1. ZnHg₂S₃ [Cmc2₁, no. 36], S-on-Hg antisite defect: r²SCAN with HSE06 band edges (remark: further charges may be stable) double donor level (1+/2+) above Ev 0.23 eV, double donor level (1+/2+) below Ec 1.03 eV, donor level (0/1+) above Ev 0.55 eV, donor ionization energy (0/1+) 0.71 eV
2. alpha-tin(II) selenide [Pnma, no. 62], Sn-site In, in the growth regime where the defect forms most readily: r²SCAN+rVV10 with HSE06 band edges (remark: further charges may be stable) E_form (EF at midgap) 0.47 eV
3. Ca₂Ba₁₃ [P1̄, no. 2], (023) surface, terminated by Ca2Ba13 over Ca2Ba13: r2SCAN work function φ 2.48 eV
4. BiB₂O₄F [P3₂, no. 145], O self-interstitial: HSE06 double donor level (1+/2+) above Ev 0.68 eV, double donor level (1+/2+) below Ec 5.27 eV, donor level (0/1+) above Ev 1.24 eV, donor ionization energy (0/1+) 4.71 eV, transition level (2-/0) above Ev 3.22 eV, transition level (2-/0) below Ec 2.73 eV
5. boron disulfide [P2₁/c, no. 14], electron self-trapping: r²SCAN+rVV10 E_trap 0.73 eV, trap level below the conduction band edge 1.81 eV, lattice distortion energy 1.08 eV, activation energy for hopping 0.55 eV
6. BaYCuSe3 [Cmcm], (011) surface, ending in Cu over Se: r²SCAN+rVV10 γ_surf 0.65 J/m^2
7. rutile germanium oxide, diffusion of interstitial Pd, q = 0: r2SCAN [0 0 1] migration barrier 0.18 eV, upper bound on the 3D migration barrier 1.72 eV
8. chromous orthosilicate [Fddd, no. 70], (111) surface, terminated by Cr over O, from the bulk band edges: r²SCAN+U electron affinity (EA) 2.23 eV
9. TiSr₆O₈ [Fm3̄m, no. 225], O-site N, Wyckoff site 24e at 0.2, 0, 0, growth conditions giving the lowest defect formation energy: r²SCAN with HSE06 band edges (remark: further charges may be stable) E_form (EF at midgap) 1.55 eV
10. CoMn [Pm3̄m, no. 221], (100) surface, terminated by Mn over Co: r2SCAN work function φ 3.91 eV
11. MoMg₃N₄ [Pmn2₁, no. 31], Mg-site Li, lattice site 2a (0 0.16 0), host decomposition products as atomic reservoirs: r²SCAN with HSE06 band edges (remark: further charges may be stable) energy of formation for net charge 0 with the electron chemical potential at the VBM 2.64 eV, energy of formation for net charge -1 with the electron chemical potential at the VBM 3.44 eV
12. ScPdF₆ [P1̄, no. 2], (101̄) surface, terminated by F over 2 F: r2SCAN γ_surf 0.49 J/m^2
13. CoBiBa₂O₆ [I4/mmm, no. 139]: r2SCAN magnetic moment per atom 0.00 μB per atom
14. orthorhombic silicon(IV) selenide [Ibam, no. 72], Se-site As: r²SCAN+rVV10 with HSE06 band edges number of unpaired spins in charge state +1 0.00, number of unpaired spins in charge state 0 1, number of unpaired spins in charge state -1 0.00
15. rubidium hexachloroplatinate(IV) [Fm3̄m, no. 225], vacancy on the Cl sublattice: r²SCAN+rVV10 with HSE06 band edges donor level (0/1+) above Ev 1.09 eV, donor ionization energy (0/1+) 2.06 eV, acceptor ionization energy (1-/0) 2.95 eV, acceptor level (1-/0) below Ec 0.21 eV
16. palmierite-type strontium orthovanadate, (0001) surface, terminated by Sr over 3 O: r2SCAN displacement of surface strontium atoms away from the middle of the slab -0.17 Å
17. Cu₂ScSi₂ [I4/mmm, no. 139], (101) surface, terminated by Sc over Cu: r2SCAN work function φ 2.80 eV
18. AgGeSbO₅ [C2/c, no. 15], vacancy on the Ag sublattice, in the growth regime where the defect forms most readily: r²SCAN with HSE06 band edges (remark: further charges may be stable) energy of formation for net charge 0 with the electron chemical potential at the VBM 0.81 eV, energy of formation for net charge -1 with the electron chemical potential at the VBM 1.86 eV
19. ZnBa₂N₂ [I4/mmm, no. 139], Ba-on-Zn antisite defect: r²SCAN with HSE06 band edges donor level (0/1+) above Ev 0.55 eV, donor ionization energy (0/1+) 0.73 eV
20. calcite-type indium orthoborate, In-site Mg: r²SCAN with HSE06 band edges (remark: further charges may be stable) number of unpaired spins in charge state 0 1, number of unpaired spins in charge state -1 0.00
21. CuYBaTe₃ [Cmcm, no. 63], vacancy on the Y sublattice, in the growth regime where the defect forms most readily: r²SCAN+rVV10 with HSE06 band edges energy of formation for net charge +1 with the electron chemical potential at the VBM 2.03 eV, energy of formation for net charge -3 with the electron chemical potential at the VBM 3.09 eV
22. DyPd2Sn [Fm-3m], (100) surface, ending in half a plane of Pd over DySn: r2SCAN γ_surf 1.26 J/m^2
23. Ga₄CaBaO₈ [Imm2, no. 44], (100) surface, terminated by BaCaO₂ over O and, on the other side, terminated by O over Ga₂O₂: r2SCAN average surface energy of the two slab faces 1.16 J/m^2, energy of filled surface states above the top of the valence band 1.06 eV, empty surface state depth below EC 0.21 eV, mean tensile surface stress τ (in-plane average) -0.3 N/m
24. gallium(III) phosphide, gallium–phosphorus divacancy: HSE06 (remark: the host may rearrange around v_Ga–v_P(-4); shallow levels aren't counted) minimum stable defect charge q -4 e
25. monoclinic zirconium oxide, Zr-site Hf complexed with Zr-site Si: r2SCAN (remark: some electrons of Hf_Zr–Si_Zr(-2) may be the host's own) double acceptor level (2-/1-) above Ev 4.20 eV
26. Tm3Ni6Al2 [Im-3m], (211) surface, ending in Al (out of Ni6Al2) over 2 Tm, 2 Ni (out of 3 Ni) and 2 Al: r2SCAN work function φ 3.82 eV
27. anatase TiO2 [I41/amd], Nb on Ti's site next to a vacancy of Ti: HSE06 (remark: the host may rearrange around Nb_Ti–v_Ti(+2); the host may rearrange around Nb_Ti–v_Ti(+1)) double donor level (1+/2+) above Ev 0.87 eV, double donor level (1+/2+) below Ec 2.77 eV
28. MgZnO2 [Pmc21], Fe on Mg's site: r²SCAN with HSE06 band edges number of unpaired spins in charge state +1 5, number of unpaired spins in charge state 0 4
29. AlInAg₂Se₄ [I4̄, no. 82], In-on-Al antisite defect, in the growth regime where the defect forms most readily: r²SCAN+rVV10 with HSE06 band edges E_form (EF at midgap) 0.09 eV
30. defect chalcopyrite ZnGa2Se4 [I-4], Se on Ga's site, site 2b at 0 0 0.5: r²SCAN with HSE06 band edges (remark: further charges may be stable) number of unpaired spins in charge state +1 0.00, number of unpaired spins in charge state 0 1, number of unpaired spins in charge state -1 0.00, number of unpaired spins in charge state -3 0.00
31. Ti2Ir [I4/mmm], (110) surface, ending in Ti2Ir over Ti2Ir: r2SCAN work function φ 4.19 eV
32. β-MnTe₂O₅: r²SCAN+U energy above hull (E_hull) 13 meV per atom, mass per unit volume 5.21 g/cm³, formation energy with SOC -1.413 eV/atom